DFT results

Task: estimate the r²SCAN result for a (0001) slab of Mn2Ga2Si (~10 Å thick, indexed on the ordered crystal's axes).
Answer: WF 4.40 eV

Task: estimate the r²SCAN result for the (101) surface of MoCo3Al2 (space group P4/mmm) (13.1 Å film).
Answer: WF 4.10 eV

Q: What does r2SCAN+SOC give for V2Rh3 (0 0 1) (space group #71) (20.6 Å thick film)?
A: The WF is 4.21 eV.

Q: What does PBEsol give for Mg4IrPtAl2 (11-20) (space group #187) (4.3 Å thick film)?
A: The WF is 3.81 eV.

Q: What does LDA give for a (001) film of Pd2Al (about 15 Å thick, with Au for the outermost Pd)?
A: The WF is 5.24 eV.

Task: estimate the LDA result for CaAg2Ga (10-10) (space group #166) (3.9 Å thick film).
Answer: WF 3.63 eV

Q: What does rev-vdW-DF2 give for a Nb atom occupying a Ta lattice site (Nb(Ta)) in a sheet of Ta2CS2 (1 out of 14)?
A: The WF is 5.57 eV.

Q: What does r²SCAN give for Au7Cu2 (10-10) (space group #189) (13.3 Å thick film)?
A: The WF is 5.11 eV.

Task: estimate the r2SCAN+rVV10 result for the (100) surface of LaNiSiN (space group P4/nmm) (3.8 Å film).
Answer: WF 2.99 eV

Task: estimate the PBEsol result for the (100) surface of Ti2Co3Al (space group Cmmm) (8.2 Å film).
Answer: WF 4.61 eV

Q: What does HSE06 give for Ba2PtGa (11-20) (space group #160) (6.7 Å thick film)?
A: The WF is 2.48 eV.

Task: estimate the r²SCAN result for the (101) surface of Ru2CoAl2 (space group I4/mmm) (9.0 Å film).
Answer: WF 4.02 eV

Q: What does PBEsol give for VPt3 (0 0 1) (space group #11) (8.9 Å thick film)?
A: The WF is 5.35 eV.

Task: estimate the r2SCAN+D3(BJ)-ATM result for ZrPd2Al5 (1 0 0) (space group #139) (6.1 Å thick film).
Answer: WF 4.55 eV

Q: What does PBEsol give for a (110) slab of HfAuAg (thickness ≈ 8 Å)?
A: The WF is 4.46 eV.

Task: estimate the LDA result for Ti4VGe3 (1 0 1) (space group #140) (4.4 Å thick film).
Answer: WF 4.04 eV

Task: estimate the HSE06 result for Y4Zn3Al (10-10) (space group #166) (4.3 Å thick film).
Answer: WF 3.24 eV

Q: What does PBEsol give for Ti4Mo (1 0 1) (space group #87) (8.7 Å thick film)?
A: The WF is 3.68 eV.

Q: What does r²SCAN give for Ca2Ag (1 0 0) (space group #140) (14.8 Å thick film)?
A: The WF is 2.55 eV.

Q: What does PBEsol give for FeNi6 (10-11) (space group #148) (12.3 Å thick film)?
A: The WF is 4.60 eV.

Task: estimate the LDA result for MgIrZn2 (1 0 0) (space group #119) (7.5 Å thick film).
Answer: WF 3.72 eV

Task: estimate the mBEEF result for Zr6C5 (1 1 0) (space group #12) (14.2 Å thick film).
Answer: WF 2.63 eV

Q: What does r2SCAN-L give for the (110) surface of ScZrRu2 (space group Fm-3m) (9.0 Å film)?
A: The WF is 4.06 eV.

Task: estimate the HSEsol result for a (10-10) slab of Sc6Zr2Ag (ca. 15 Å thick, in the ordered crystal's own setting, outermost Sc sites occupied by Y).
Answer: WF 3.56 eV